r2SCAN gives orthorhombic SnSSe(110) [Imma, orthorhombic] (5.3-Å-thick slab) an ionization potential of 5.94 eV.

PBE gives rhombohedral Zn5S3Se2(11-20) [R3m, rhombohedral] (3.9-Å-thick slab) an ionization potential of 6.04 eV.

HSE06 predicts that a freestanding sheet of monoclinic Mg2BrCl3 [C2/m, monoclinic] (1-layer slab) has an ionization potential of 8.77 eV.

PBEsol gives the (010) surface of Ga3PAs2 [Imm2] (11.8 Å film) an ionization potential of 5.00 eV.

rVV10 gives a sheet of HfS2 [P63/mmc] (1 layer) an ionization potential of 7.02 eV.

LDA gives monoclinic Ga4AlAs5(11-20) [Cm, monoclinic] (8.1-Å-thick slab) an ionization potential of 5.24 eV.

PBE+D3(BJ) predicts that a freestanding sheet of trigonal ZrMo2O8 [P-3m1, trigonal] (2L) has an ionization potential of 8.82 eV.

PBEsol predicts that orthorhombic SnS(010) [Pnma, orthorhombic] (8.0-Å-thick slab) has an ionization potential of 5.16 eV. Experimentally, SnS (Pnma) has an ionisation energy of 4.71 eV (single crystal, 300 K, XPS).